Calculations on YCo4Ni [P6/mmm] with GGA-PBE yield an anisotropy field in PBE of 8.4 T, a magnetic hardness κ in PBE of 2.22, a bound on the energy product in PBE of 144 kJ/m³ and a magnetisation μ0M in PBE of 0.85 T.

With GGA-PBE, we obtain for Ca2Ni17 [R-3m] an anisotropy field in PBE of 2.3 T, a magnetic hardness κ in PBE of 1.67, a bound on the energy product in PBE of 34 kJ/m³ and a magnetisation μ0M in PBE of 0.41 T.